First-principles data

MgPd6Au [P4/mmm]
functional: r2SCAN
volume: 15.3 Å³ per atom

Zr$_5$Ge$_2$Te [I4/mcm]
functional: r2SCAN
mean Bader charge (Zr): 1.02 e
mean Bader charge (Ge): -1.70 e
mean Bader charge (Te): -1.70 e

NaTeI4 [I-4m2]
functional: r²SCAN+rVV10
interband ε2 (0.5 eV): 5.7
interband ε2 (0.75 eV): 1.8
interband ε2 (1 eV): 4.0
interband ε2 (1.25 eV): 5.0
interband ε2 (1.5 eV): 4.3
interband ε2 (2 eV): 2.5

YMgCu$_2$ [Fm-3m]
functional: r2SCAN
interband ε2 (3 eV): 9.3
interband ε2 (5 eV): 6.0